Calculated properties

With r2SCAN, we obtain for Al1 Ga2 N4 Sc1 [Pmm2, orthorhombic] (+2% axial strain in the [100] direction) a volume of 12.0 A^3/atom.
Calculations on Br1 Cl2 Na1 [P6$_3$/mmc, hexagonal] with r2SCAN yield a volumetric mass density of 2.420 g/cm³, a mean nearest-neighbour (NN) spacing of 2.509 angstrom, a lattice parameter a of 4.290 angstrom, a length of lattice vector c of 14.96 angstrom and a ⟨d$_{NN}$⟩ (Na site, 6-fold coordination) of 2.813 angstrom.